r2SCAN predicts that monoclinic CmB3O6 [C2/c] has an enthalpy of formation of -2.90 eV/atom. r²SCAN+rVV10 gives monoclinic C7H4N3OTl [P2_1/c] an enthalpy of formation of 0.07 eV/atom. r2SCAN predicts that monoclinic Cs2Sb3O8 [C2/m] has an enthalpy of formation of -1.57 eV/atom. r2SCAN predicts that rhombohedral Zr2V3Rh [R-3m] has an enthalpy of formation of -0.33 eV/atom. r2SCAN gives tetragonal CaTc2F11 [I4/mcm] an enthalpy of formation of -2.75 eV/atom. r2SCAN predicts that CaCu2In3 [Cmcm] has an enthalpy of formation of -0.21 eV/atom. r2SCAN predicts that tetragonal Zr4PdSi [P4/mcc] has an enthalpy of formation of -0.63 eV/atom. r2SCAN gives monoclinic Rb3K2NpO6 [C2/m] an enthalpy of formation of -2.19 eV/atom. r2SCAN predicts that CoPd [Cmmm] has an enthalpy of formation of 0.06 eV/atom. r²SCAN+U gives triclinic Li2Cr2(HPO4)3(PO4) [P1] an enthalpy of formation of -2.22 eV/atom. r2SCAN predicts that monoclinic La3Ni2In4 [C2/m] has an enthalpy of formation of -0.52 eV/atom. r²SCAN+rVV10 predicts that BeIBr [Ima2] has an enthalpy of formation of -0.88 eV/atom. r²SCAN+rVV10 predicts that monoclinic Tl2InPuS4 [P2/m] has an enthalpy of formation of -1.07 eV/atom. r2SCAN predicts that Y6Co2Al [Immm] has an enthalpy of formation of -0.17 eV/atom. r²SCAN+rVV10 predicts that orthorhombic Cs4KH3F2 [Immm] has an enthalpy of formation of -1.33 eV/atom. r2SCAN predicts that orthorhombic PuAsN [Cmcm] has an enthalpy of formation of -1.12 eV/atom. r2SCAN predicts that orthorhombic Ti3C [Immm] has an enthalpy of formation of -0.48 eV/atom. r2SCAN predicts that tetragonal FePtCu2 [I-4m2] has an enthalpy of formation of -0.13 eV/atom. r2SCAN predicts that tetragonal Ca2Au3GaAl4 [P-4m2] has an enthalpy of formation of -0.63 eV/atom. r²SCAN+U predicts that tetragonal Ba2CaCu2ZnO6 [P4/mmm] has an enthalpy of formation of -2.05 eV/atom. r2SCAN predicts that K2InNpO6 [Fm-3m] has an enthalpy of formation of -2.33 eV/atom. r²SCAN+rVV10 predicts that monoclinic Rb3Sc2TiTe6 [C2/m] has an enthalpy of formation of -1.32 eV/atom. r²SCAN+rVV10 gives orthorhombic RbMnS2 [Fddd] an enthalpy of formation of -1.14 eV/atom. r2SCAN predicts that orthorhombic CaRhGe3 [Cmmm] has an enthalpy of formation of -0.53 eV/atom. r2SCAN gives Ca4Pd3Zn [Pmm2] an enthalpy of formation of -0.60 eV/atom. r2SCAN predicts that monoclinic MgGa6Al2 [C2/c] has an enthalpy of formation of 0.04 eV/atom. r2SCAN predicts that tetragonal Sc2HfIr3 [P4/mmm] has an enthalpy of formation of -1.08 eV/atom. r²SCAN+U gives rhombohedral K4SrPu3O12 [R-3] an enthalpy of formation of -2.62 eV/atom. r²SCAN+U gives orthorhombic RbUReO6 [Imm2] an enthalpy of formation of -2.55 eV/atom. r²SCAN+rVV10 predicts that PrAs [P4/mmm] has an enthalpy of formation of -1.29 eV/atom. In experiments on PrAs (NaCl structure, Fm-3m), the formation enthalpy is -73.4 kcal/mol. r2SCAN gives hexagonal Hf6MoSb2 [P-62m] an enthalpy of formation of -0.36 eV/atom. r2SCAN gives orthorhombic ScRhAl2 [Cmcm] an enthalpy of formation of -0.86 eV/atom.